First-principles data

compound  space group  theory  remark  static relative permittivity  experiment
monoclinic Bi₄Ti₃O₁₂ (bismuth titanate)  Pc  r²SCAN  -  83.9  Bi4Ti3O12 (phase not stated): static permittivity 112 (298 K, at 1 kHz)
rhombohedral cesium germanium iodide  -  r²SCAN and r²SCAN+rVV10  -  17.0  -
orthorhombic Ti₂Rb₃Cl₉  Cmc2₁  r²SCAN+U+rVV10 and HSE06  has imaginary modes  7.3  -
monoclinic CH₃Cl₃Te  P2₁/c  r²SCAN and r²SCAN+rVV10  -  7.4  -
rhombohedral PtS₂ (platinum disulfide)  R3̄m  r²SCAN and r²SCAN+rVV10  -  13.9  -
Zn3(AsO4)2  P21/c  r²SCAN  -  10.0  -
ferruccite (sodium tetrafluoroborate)  -  r²SCAN  -  4.1  -
trigonal ZnS (zinc sulfide)  P3m1  r²SCAN  -  8.5  ZnS (β, F-43m): static permittivity 8.3